First-principles data

V$_6$GeSn (Pm-3) was studied in PBEsol, where its bulk elastic modulus equals 187 GPa.
Within r2SCAN, Ce$_4$Mn$_4$SiGe$_3$ (I4mm) (external pressure of 10 GPa) is found to have a minimum optical phonon frequency ω$_{min}$ at the Γ point (imaginary modes negative) of 71.22 cm⁻¹.
Ga$_4$PN$_2$Sb (P-4m2) was studied in r2SCAN-L, where its average DOS within approximately ±0.2 eV of the Fermi level equals 0.253 states/eV per atom.
In$_2$Se (Cmcm) was studied in PET-OMat-S (machine-learned potential), where its formation energy from the elements equals -0.31 eV atom⁻¹.
RhSn$_2$ (Fm-3m) was studied in PET-MAD-S 1.6 (machine-learned potential), where its G$_{Hill}$ equals 32.50 GPa, its aggregate Young's modulus Y (VRH) equals 87.82 GPa, its elastic stiffness coefficient c$_{11}$ equals 143.7 GPa, its elastic stiffness coefficient c$_{12}$ equals 75.54 GPa, its elastic stiffness coefficient c$_{44}$ equals 31.48 GPa and its Poisson's ratio from the Hill-averaged bulk and shear moduli equals 0.351.
Ag$_2$HgSnSe$_3$S (Cm) was studied in HSE06, where its formation energy from the elements equals -0.33 eV atom⁻¹.
BaAgSn (P-6m2) was studied in SevenNet-0 (machine-learned potential) (remark: doubtful: it relaxed to a cell whose proportions differ from the given one's by over 8%), where its minimum optical phonon frequency ω$_{min}$ at the Γ point (imaginary modes negative) equals 59.78 cm⁻¹.
full-Heusler TiFe$_2$Sn was studied in r2SCAN (remark: doubtful: the run may have ended in a false, metastable or unconverged electronic or spin state), where its formation energy from the elements equals -0.07 eV atom⁻¹.
Within rMS-RPBEl, PdNiGe (P4/nmm) (+0.5% [001] uniaxial strain) is found to have a cell volume per atom of 13.4 A^3/atom.
Within HSE06, Hf$_2$AlSi$_2$ (Immm) (-0.8% (010) biaxial strain) is found to have an average DOS within approximately ±0.2 eV of the Fermi level of 0.327 states/eV per atom, an energy difference ΔE with respect to the unstrained lattice of 1.781 meV per atom and a half-trace of the in-plane stress tensor (compression negative) of -2.210 GPa.
Within PBEsol, Mn$_2$SiSe$_4$ (Cmmm) is found to have an aggregate shear-wave velocity V$_S$ of 2.491 km/s and a Debye temperature from elastic constants of 303.9 K.
YNi$_2$Ga (R-3m) was studied in WC, where its computed bandgap energy equals 0.00 eV.
Within PET-OMAD-S (machine-learned potential), Ta$_4$Ti$_2$C$_3$ (P3m1) is found to have a bulk elastic modulus of 196 GPa.
Within r2SCAN, Ga$_2$AlN$_2$P (P3m1) ((11-20)-plane biaxial strain: +2%, cell clamped out of plane) is found to have a nearest-neighbor distance averaged over all atoms of 2.040 Å, a shortest Ga–neighbor distance in the first coordination shell of 1.981 Å and a longest Ga bond length in the first coordination shell of 2.065 Å.
Within r2SCAN, Na$_5$LiO$_6$ (R32) (remark: doubtful: the cell and its end members may not have kept one structure) is found to have an energy relative to the composition-weighted average of LiO and NaO in their P-6m2 forms of 66.22 meV per atom.
Within HSE06+D3(BJ), Bi3SbS4Br4 (P1) (+1.2% biaxial strain in the (100) plane) is found to have a minimum optical phonon frequency ω$_{min}$ at the Γ point (imaginary modes negative) of 34.74 cm⁻¹.
Sr4P2ClBr (P2/m) was studied in GAM, where its total (electronic + ionic) dielectric constant equals 15.2.
CoNi$_3$ (I4/mmm) was studied in r2SCAN, where its formation energy from the elements equals 0.00 eV atom⁻¹.
Within LAK, defect chalcopyrite CdAl$_2$Te$_4$ is found to have a formation energy from the elements of -0.55 eV atom⁻¹.
Within LDA, Mo5GeSi4 (P4/mmm) (remark: doubtful) is found to have an average DOS within approximately ±0.2 eV of the Fermi level of 1.081 states/eV per atom.
Within r2SCAN, TaNi (P4/nmm) is found to have an average DOS within approximately ±0.2 eV of the Fermi level of 0.512 states/eV per atom and a mean Fermi speed of 4.719 10⁵ m/s.
Within HSEsol, Ir$_2$Si$_3$ (P-3m1) (remark: without LO-TO splitting) is found to have an ω$_{max}$(Γ) of 371 cm⁻¹.
NbPd$_2$ (Immm) was studied in PBEsol+DMFT, where its max. long-lived d moment (PM state) equals 0.124 μB, its max. instantaneous d moment equals 1.765 μB and its quasiparticle mass enhancement factor m*/m$_b$ equals 1.116.
Within AM05, ZnMoN$_2$ (P6$_3$/mmc) (+1.5% (10-10) biaxial strain) is found to have a cell volume per atom of 9.8 A^3/atom.
MgCN$_2$ (R-3m) was studied in LDA, where its cell volume per atom equals 10.4 A^3/atom.
Within HSE06, Cs2SrCaI6 (Fm-3m) is found to have a formation energy from the elements of -1.85 eV atom⁻¹.
V$_4$SnC$_2$Se (P-6m2) was studied in r2SCAN, where its unit-cell edge length a equals 3.149 Å, its c-axis lattice parameter equals 11.97 Å, its calculated density equals 6.874 g/cc and its nearest-neighbor distance averaged over all atoms equals 2.223 Å.
K$_4$STe (R-3m) was studied in PBEsol0, where its cell volume per atom equals 38.3 A^3/atom.
Hg2Zn4S5Se (R3m) (+2% biaxial strain in the (0001) plane) was studied in PET-OMat-S (machine-learned potential), where its energy difference ΔE with respect to the unstrained lattice equals 6.012 meV per atom and its half-trace of the in-plane stress tensor (compression negative) equals 2.039 GPa.
Within SOGGA, La2RuSe (R-3m) is found to have a formation energy from the elements of -0.82 eV atom⁻¹.
Within PET-MAD-S 1.6 (machine-learned potential), Ti4GaIn (P-6m2) is found to have a formation energy from the elements of -0.30 eV atom⁻¹.
Within LDA, TiMnCoSn (F-43m) is found to have a cell volume per atom of 13.1 A^3/atom.